## YOBr (R-3m)
HSE06 hybrid DFT results
calculated least direct gap: 5.36 eV

## SnCaP$_2$S$_6$ (No. 4)
HSE06 hybrid DFT results
calculated least direct gap: 2.95 eV
calculated band gap with spin-orbit coupling: 2.83 eV

## cuprite-type Ag$_2$O
HSE06 hybrid DFT results
calculated least direct gap: 1.11 eV
density: 7.00 g/cm³
energy above competing phases: -60 meV/atom
measured: band gap 1.46 eV, density 7.1 g/cm³ (293 to 298 K)

## CaSb$_3$O$_4$I$_3$ (No. 8)
optB86b-vdW results
calculated least direct gap: 0.40 eV

## MgB8O6 (R-3m)
r2SCAN meta-GGA results
calculated least direct gap: 2.89 eV

## CsTaP₂O₈ (#11)
HSE06 hybrid DFT results
calculated least direct gap: 4.71 eV

## LiH$_2$PO$_4$ (No. 43)
DFT (PBEsol) results
calculated least direct gap: 6.11 eV

## ordered InSe$_{0.5}$S$_{0.5}$ (No. 129)
HSE06 hybrid DFT results
calculated least direct gap: 1.57 eV

## HfRbCsF$_6$ (No. 216)
HSE06 hybrid DFT results
calculated least direct gap: 9.36 eV

## Hf₂SmCsO₆ (#26)
HSE06 hybrid DFT results
remark: 4f levels left out
calculated least direct gap: 5.50 eV

## Mg$_3$Sb$_2$ (No. 164)
HSE06 hybrid DFT results
calculated least direct gap: 1.77 eV

## ScLiCs₂I₆ (#164)
HSE06 hybrid DFT results
calculated least direct gap: 3.27 eV

## Ta$_4$HgMg$_7$O$_{18}$ (No. 143)
HSE06 hybrid DFT results
calculated least direct gap: 4.28 eV

## Cs2LiAlCl6 (Fm-3m)
r2SCAN meta-GGA results
calculated least direct gap: 4.69 eV

## Pd3Ti2Te4 (Cm)
DFT (PBEsol) results
calculated least direct gap: 0.37 eV

## HfO$_2$ (No. 12)
HSE06 hybrid DFT results
calculated least direct gap: 6.90 eV
measured: HfO2 (phase not stated): smallest direct gap 5.9 eV

## HeCs₂PdI₆ (#225)
HSE06 hybrid DFT results
calculated least direct gap: 1.10 eV

## Ga$_2$BaAs$_2$ (No. 14)
HSE06 hybrid DFT results
calculated least direct gap: 1.83 eV

## SnTi$_2$SrO$_6$ (No. 160)
HSE06 hybrid DFT results
calculated least direct gap: 2.75 eV

## KNaCl2 (R-3m)
HSE06 hybrid DFT results
calculated least direct gap: 6.54 eV

## CsSnI3 (P4/mbm)
HSE06 hybrid DFT results
calculated least direct gap: 0.83 eV

## hexagonal Ge$_2$Sb$_2$Te$_5$ (No. 164)
HSE06 hybrid DFT results
calculated least direct gap: 0.47 eV
calculated band gap with spin-orbit coupling: 0.11 eV
measured: optical gap 0.5 eV (hexagonal)

## SnTl$_2$As$_2$Se$_6$ (No. 147)
HSE06 hybrid DFT results
calculated least direct gap: 1.39 eV

## PbSiO$_4$ (No. 141)
HSE06 hybrid DFT results
calculated least direct gap: 2.10 eV
density: 7.23 g/cm³
energy above competing phases: 177 meV/atom